## SiGe3N4O2 [P1, #1]
B3LYP results
remark: doubtful: it includes the strain energy of another functional's geometry
Si2N2O–Ge2N2O mixing energy (Cmc21 endmembers as reference): 2.394 meV/atom

## Si3GeN4O2 [P1, #1]
GGA-PBE results
remark: doubtful: it includes the strain energy of another functional's geometry
Si2N2O–Ge2N2O mixing energy (Cmc21 endmembers as reference): 3.211 meV/atom

## SiGeN2O [P21, #4]
PBE+D3(BJ) results
remark: doubtful: it includes the strain energy of another functional's geometry
Si2N2O–Ge2N2O mixing energy (Cmc21 endmembers as reference): 2.992 meV/atom